Calculated properties

At the DFT-PBEsol level, LaRh2Pt3 (space group Cmmm, #65) shows a lowest optical phonon at the zone centre (negative if imaginary) of 51.94 cm⁻¹, an electron-phonon coupling constant λ of 0.396 and an electrons' mean free path at 300 K of 5.702 nm.
At the DFT-PBEsol level, Lu2S3 (space group C2/c, #15) shows a lowest optical phonon at the zone centre (negative if imaginary) of 74.29 cm⁻¹, a mean lattice thermal conductivity at 300 K of 4.262 W/(m K) and a mean lattice thermal conductivity at 300 K with a single isotope of each element of 4.281 W/(m K).